First-principles data

[r²SCAN+rVV10] wolframite indium tantalate [P2/c]: electron band mass = 1.14 m₀
[r²SCAN+rVV10] MgAs4 [P41212]: formation energy = -0.30 eV per atom [measured: formation enthalpy -126 kJ/mol (298 K)]